crystal  space group  theory  remark  result
Cs3ErF6  C2/m  DFT-r2SCAN  -  d_NN(Er–F) 2.15 Å; d_NN(Cs–F) 2.90 Å
Ba3IrIn2  C2/c  DFT-r2SCAN  -  barium 5d density of states at the Fermi energy per eV per barium atom 0.55; iridium 5d density of states at the Fermi energy per eV per iridium atom 0.53; indium 5s density of states at the Fermi energy per eV per indium atom 0.022; indium 5p density of states at the Fermi energy per eV per indium atom 0.81
V6CoAl  Pm-3  DFT-r2SCAN  -  absorptive part of the interband relative permittivity at 0.5 eV 103; absorptive part of the interband relative permittivity at 0.75 eV 57; absorptive part of the interband relative permittivity at 1 eV 76; absorptive part of the interband relative permittivity at 1.25 eV 67; absorptive part of the interband relative permittivity at 1.5 eV 46; absorptive part of the interband relative permittivity at 2 eV 33
Ca2RhB10  Pbam  DFT-r2SCAN  -  calcium 3d density of states at the Fermi energy per eV per calcium atom 0.093; rhodium 4d density of states at the Fermi energy per eV per rhodium atom 0.31; boron 2p density of states at the Fermi energy per eV per boron atom 0.17
Ti4GaC2As  P-6m2  DFT-r2SCAN  metallic, and in good metals electrons carry most of the heat  carrier thermal conductivity at 300 K according to the Wiedemann–Franz law 22 W/mK; B/G ratio 1.72; longitudinal elastic wave velocity (v_l) 7.13 km s⁻¹; shear wave velocity 4.08 km s⁻¹; mean sound speed 4.54 km s⁻¹; Debye temperature (Θ_D) 568 K; minimal lattice thermal conductivity (k_min) 1.5 W/mK
AgAuIn2Se4  I-42m  r2SCAN+rVV10  -  small-sphere absorption in water over the 400–700 nm range 7.7 μm²/μm³; small-sphere absorption in water over the 700–1350 nm range 3.3 μm²/μm³
RaSr2Te3  P-3m1  r2SCAN+rVV10  -  conduction-band density-of-states effective mass 0.95 m_0; electron effective density of states (Nc) at 300 K 2.3e+19 cm^-3; energy separation to the next conduction band 1.31 eV; hole effective mass m_h* 0.71 m_0; effective hole mass for density of states calculations 0.86 m_0; 300 K effective density of valence-band states N_V 2e+19 cm^-3
Y4Cu2ZnAl  R-3m  DFT-r2SCAN  -  yttrium 4d density of states at the Fermi energy per eV per yttrium atom 0.84; copper 3d density of states at the Fermi energy per eV per copper atom 0.15; zinc 3d density of states at the Fermi energy per eV per zinc atom 0.010; aluminum 3p density of states at the Fermi energy per eV per aluminum atom 0.60
ZnMnO3  C2/m  r2SCAN+U  -  distance to the convex hull 97 meV per atom; density 5.47 g/cm³
Nb2CoNi3  P63/mmc  DFT-r2SCAN  -  m(Nb) 0.23 μB; m(Co) 1.59 μB; m(Ni) 0.35 μB
C6H8CdN10S2  P2_1/c  r2SCAN+rVV10  -  hole effective mass along b 3.7 m_0; c-axis hole effective mass 4.1 m_0; m_h* normal to the bc plane 38 m_0
HfTiMnIn  P4mm  DFT-r2SCAN  metallic, and in good metals electrons carry most of the heat  B/G ratio 1.89; longitudinal elastic wave velocity (v_l) 4.20 km s⁻¹; shear wave velocity 2.34 km s⁻¹; mean sound speed 2.60 km s⁻¹; Debye temperature (Θ_D) 295 K; minimal lattice thermal conductivity (k_min) 0.72 W/mK
C10H18N2S2  C2/c  r2SCAN+rVV10 shifted to the HSE06 gap  -  theoretical onset–gap separation (E_onset − E_gap) 0.10 eV; optical absorption edge at 10 μm⁻¹ (direct transitions only) 3.72 eV; linear absorption coefficient (direct transitions, 589 nm) 0.00 per μm; maximum theoretical PV efficiency for a 0.5-micrometer-thick absorber (direct absorption only) 7.2 %
MgHfPd2Ga2  P-3m1  DFT-r2SCAN  -  spectral extent of optical hyperbolicity 0.00 eV; average interband contribution to Im(ε) in the 800–2500 nm range 20
TiAgAu2  P4/mmm  DFT-r2SCAN  -  absorptive part of the interband relative permittivity at 0.5 eV 45; absorptive part of the interband relative permittivity at 0.75 eV 41; absorptive part of the interband relative permittivity at 1 eV 40; absorptive part of the interband relative permittivity at 1.25 eV 32; absorptive part of the interband relative permittivity at 1.5 eV 23; absorptive part of the interband relative permittivity at 2 eV 13
Tl2InVCl6  P-1  r2SCAN+U+rVV10  -  distance to the convex hull 99 meV per atom; density 4.73 g/cm³; ΔE_f with SOC -1.212 eV atom⁻¹
CoNi5Cu2  I4/mmm  DFT-r2SCAN  -  formation energy per atom 0.03 eV atom⁻¹
Cs2NiPu3O12  R-3m  DFT-r2SCAN  -  formation energy per atom -2.32 eV atom⁻¹
TiFeCo2Ir2Ga2  P-4m2  DFT-r2SCAN  -  average Bader volume per Ti atom 8.8 Å3; average Bader volume per Fe atom 10.2 Å3; average Bader volume per Co atom 11.9 Å3; average Bader volume per Ir atom 20.0 Å3; average Bader volume per Ga atom 11.2 Å3
Ca3Mg4Zn4  Immm  DFT-r2SCAN  -  absorptive part of the interband relative permittivity at 0.5 eV 103; absorptive part of the interband relative permittivity at 0.75 eV 50; absorptive part of the interband relative permittivity at 1 eV 28; absorptive part of the interband relative permittivity at 1.25 eV 16; absorptive part of the interband relative permittivity at 1.5 eV 12; absorptive part of the interband relative permittivity at 2 eV 15
CaPb  P4/mmm  DFT-r2SCAN  -  plasma energy 6.28 eV; RMS Fermi velocity 11.6 ×10⁵ m/s; ρλ 15.4 ×10⁻¹⁶ Ω m²; lowest Drude plasma frequency 3.29 eV; plasma frequency along the direction where it is highest 7.33 eV; resistivity–mean free path product along the best axis 11.7 ×10⁻¹⁶ Ω m²
C5H11NO2  P2_1/c  r2SCAN+rVV10  -  distance to the convex hull 80 meV per atom; cohesion energy 4.34 eV atom⁻¹; density 1.26 g/cm³
AuGaS2  Fdd2  DFT-r2SCAN  -  d_NN(Ga–S) 2.28 Å; d_NN(Au–S) 2.32 Å
Y3Ru8B6  Fmmm  DFT-r2SCAN  -  average Bader charge of Y 1.74 e; average Bader charge of Ru -0.41 e; average Bader charge of B -0.32 e